Pd at the Mo(110)/TiN(111) coincidence interface with Ti-terminated TiN (lowest-energy site, one solute atom per 0.98 nm², 14:13 surface unit cell match, twist angle 0.8°, TiN strain 0.2% and -2.7%) was studied in r²SCAN (remark: an idealized interface, with no sites tried inside the TiN), where its shortest Pd-Ti distance from the solute equals 2.65 Å, its shortest Pd-Mo distance from the solute equals 2.74 Å, its shortest Pd-N distance from the solute equals 3.46 Å, its Bader charge of the Pd solute equals -1.14 e, its Hirshfeld magnetic moment of the Pd solute equals 0.00 μB and its Voronoi volume of the Pd solute equals 16.6 Å³.